Ti(0001) [P6_3/mmc]/Ga2Se3(010) [Cc] interface
functional: r²SCAN+rVV10
remark: this method failed a lab check: work of separation
work of separation: 2.64 J/m2

MoS2(0001) [P6_3/mmc]/Cr2O3(0001) [R-3c] interface
functional: r²SCAN+rVV10
work of separation: 0.58 J/m2
shortest interfacial contact distance: 2.52 Å
interface dipole barrier: 0.40 eV

Ga(001) [Cmce]/Pd3Sn(110) [Pm-3m] interface
functional: r²SCAN+rVV10
work of separation: 3.08 J/m2
shortest interfacial contact distance: 2.46 Å
contact potential across the interface: -0.06 eV

Pb(111) on an Al-terminated 211 MAX-type Nb2AlC(0001) substrate
functional: r²SCAN+rVV10
work of separation: 1.60 J/m2
work of adhesion (capped at twice the metal surface energy): 0.93 J/m2
contact angle θ: 0 °
interface distance d_int: 2.54 Å

Ni(001) on a rock salt-type TiN(110) substrate
functional: r²SCAN+rVV10
work of separation: 3.91 J/m2
work of adhesion (capped at twice the metal surface energy): 3.91 J/m2
contact angle θ: 70 °
interface distance d_int: 1.95 Å

P63/mmc Ti2AlN(0001) on Ia-3 Gd2O3(110)
functional: r²SCAN+rVV10
remark: this method failed a lab check: work of separation
work of separation: 1.85 J/m2

Ni3Sn4(100) [C2/m]/LaZn5(10-10) [P6/mmm] interface
functional: r²SCAN+rVV10
work of separation: 2.94 J/m2
shortest interfacial contact distance: 2.46 Å
contact potential across the interface: 1.17 eV

CuAu(101) on CoSi2(110) (fluorite structure)
functional: r²SCAN+rVV10
work of separation: 2.80 J/m2
work of adhesion (capped at twice the metal surface energy): 2.80 J/m2
contact angle θ: 7 °
interface distance d_int: 2.09 Å

P42/mnm GeO2(110) on R-3m RbLaO2(0001)
functional: r²SCAN+rVV10
work of separation: 0.50 J/m2
shortest interfacial contact distance: 2.78 Å
interface dipole barrier: 3.64 eV

ZrAl3(101) [I4/mmm]/ZrO2(110) [Fm-3m] interface
functional: r²SCAN+rVV10
remark: this method failed a lab check: work of separation
work of separation: 1.60 J/m2

NdCd(100) [Pm-3m]/CuAl(001) [C2/m] interface
functional: r²SCAN+rVV10
work of separation: 2.97 J/m2
shortest interfacial contact distance: 2.75 Å
contact potential across the interface: -1.55 eV

Zn3P2(100) [P4_2/nmc]/CaTiO3(001) [Pnma] interface
functional: r²SCAN+rVV10
work of separation: 1.16 J/m2
shortest interfacial contact distance: 1.95 Å
interface dipole barrier: 1.17 eV

Cr(110) [Im-3m]/W(110) [Pm-3n] interface
functional: r²SCAN+rVV10
work of separation: 4.91 J/m2
shortest interfacial contact distance: 2.46 Å
contact potential across the interface: 0.16 eV

Cu(001) on a BaO-terminated cubic perovskite-type BaSnO3(001) substrate
functional: r²SCAN+rVV10
remark: this method failed a lab check: a work of adhesion's change between two substrates
work of separation: 0.70 J/m2
work of adhesion (capped at twice the metal surface energy): 0.70 J/m2
contact angle θ: 131 °

LuVO4(110) [I4_1/amd]/TeO2(101) [P4_12_12] interface
functional: r²SCAN+rVV10
work of separation: 0.44 J/m2
shortest interfacial contact distance: 2.17 Å
interface dipole barrier: 0.48 eV

Co(111) [Fm-3m]/NbN(10-10) [P-6m2] interface
functional: r²SCAN+rVV10
work of separation: 2.87 J/m2
shortest interfacial contact distance: 1.91 Å
contact potential across the interface: -0.27 eV

Pt2Ge3(100) [Pnma]/MoTe2(0001) [P6_3/mmc] interface
functional: r²SCAN+rVV10
remark: this method failed a lab check: work of separation
work of separation: 1.10 J/m2

Bi(0001) on a calcite-type MgCO3(10−14) substrate
functional: r²SCAN+rVV10
remark: this method failed a lab check: a work of adhesion's change between two substrates
work of separation: 0.26 J/m2
work of adhesion (capped at twice the metal surface energy): 0.26 J/m2
contact angle θ: 99 °

MgGeP2(001) [I-42d]/CdGeAs2(100) [I-42d] interface
functional: r²SCAN+rVV10
work of separation: 2.20 J/m2
shortest interfacial contact distance: 2.32 Å
interface dipole potential step: 0.55 eV

Ir2P(110) [Fm-3m]/GdScO3(100) [Pnma] interface
functional: r²SCAN+rVV10
remark: this method failed a lab check: work of separation
work of separation: 1.70 J/m2

Cmcm YGe3(010) on I4/mmm In(101)
functional: r²SCAN+rVV10
work of separation: 1.65 J/m2
shortest interfacial contact distance: 3.11 Å
contact potential across the interface: -1.30 eV

YSi(111) [Cmcm]/PbTe(100) [Fm-3m] interface
functional: r²SCAN+rVV10
remark: this method failed a lab check: work of separation
work of separation: 1.07 J/m2

InGaP2(112) [P-4m2] [zincblende (110)]/GaN(11-20) [P6_3mc] interface
functional: r²SCAN+rVV10
work of separation: 1.31 J/m2
shortest interfacial contact distance: 1.78 Å
interface dipole barrier: 0.21 eV

PtSe2(0001) [P-3m1]/TiSi2(010) [Fddd] interface
functional: r²SCAN+rVV10
work of separation: 0.74 J/m2
shortest interfacial contact distance: 2.48 Å
contact potential across the interface: 0.57 eV